First-principles data

With GAM, we obtain for In3Ga3P4Sb2 [P3m1] a lowest ω_opt(Γ) (< 0 if imaginary) of 29.83 cm^-1.